First-principles data

We ran r²SCAN+rVV10 on the reaction Hf(NMe2)4 → Hf(NMe2)3* + NMe2* (Hf(NMe2)4 = tetrakis(dimethylamido)hafnium) at a full inhibitor layer of 1,2-ethanedithiol (bound by ethanedithiol → C2H5S2* + ½ H2; 3.2 per nm²), less one molecule per cell, on bare ruthenium(0001) (slab cell with a surface area of 1.57 nm²) (remark: not checked against measurements; an unconfirmed saddle; the inhibitors move aside, over an unknown barrier) and found that its ETS − E(separated reactants) is -0.08 eV, its barrier height measured from the adsorbed state is 1.05 eV and its shift of the transition-state energy by the inhibitor, inhibited less uninhibited surface, each at its best site is 3.11 eV.
We ran optB88-vdW//r²SCAN+rVV10 on the reaction Mo(CO)6 → Mo(CO)5* + CO* at a full inhibitor layer of bis(dimethylamino)dimethylsilane (bound by SiMe2(NMe2)2 → SiC4H12N* + C2H6N*; 1.1 per nm²), less one molecule per cell, on TiN (100), bare (slab cell with a surface area of 1.78 nm²) (remark: not checked against measurements; from a constrained structure, not a true saddle; its electronic state is in doubt) and found that its ETS − E(separated reactants) is -1.34 eV, its barrier height measured from the adsorbed state is 0.21 eV and its shift of the transition-state energy by the inhibitor, inhibited less uninhibited surface, each at its best site is -0.52 eV.
When the reaction MoOCl4 → MoOCl3* + Cl* on amorphous InGaZnO₄ surface with an OH density of 6.9 nm⁻² (slab cell with a surface area of 1.16 nm²) is calculated with optB88-vdW//r²SCAN+rVV10 (remark: r2SCAN+rVV10 missed its lab check on barriers; a higher saddle may lie on the way; one patch of a glass that a learned potential made; other bonds change too; the slab has a lower form), the ETS − E(separated reactants) is -2.12 eV.
We ran r²SCAN+rVV10 on the reaction MoOCl4 → MoOCl3* + Cl* at a full inhibitor layer of aniline (bound by aniline → C6H6N* + ½ H2; 2.7 per nm²), less one molecule per cell, on bare tungsten(110) (slab cell with a surface area of 1.48 nm²) (remark: not checked against measurements; from a constrained structure, not a true saddle) and found that its ETS − E(separated reactants) is -5.71 eV and its barrier height measured from the adsorbed state is 0.57 eV.